Calculated properties

the polar Pca2₁ phase of HfO₂ with 3.12 cat.% Sr and compensating vacancies on 1.56% of O sites ((111) layer under equibiaxial strain of +2%, one Hf₃₁SrO₆₃ special quasi-random cell, domain-wall-free switching through Pbcm with oxygen displaced across the cation layers) was studied in DFT (r2SCAN) (remark: the same calculation in r2SCAN+rVV10 missed its lab check; real films switch at far lower fields), where its intrinsic coercive field from the path's steepest slope (forward) equals 19.9 MV/cm and its intrinsic coercive field from the path's steepest slope (backward) equals 18.3 MV/cm. the polar Pca2₁ phase of Hf₀.₅Zr₀.₅O₂ with 6.25 cat.% Sc and compensating vacancies on 1.56% of O sites ((111) layer under equibiaxial strain of +2%, one Hf₁₅Zr₁₅Sc₂O₆₃ special quasi-random cell, domain-wall-free switching through Pbcm with oxygen displaced across the cation layers) was studied in DFT (r2SCAN) (remark: the same calculation in r2SCAN+rVV10 missed its lab check; real films switch at far lower fields), where its intrinsic coercive field from the path's steepest slope (forward) equals 17.8 MV/cm and its intrinsic coercive field from the path's steepest slope (backward) equals 17.8 MV/cm.